Crystal, Symmetry, Functional, Shear modulus [GPa], Young's modulus [GPa]
cubic AgAl4GeSb3, No. 215, r²SCAN+D4, 31, 79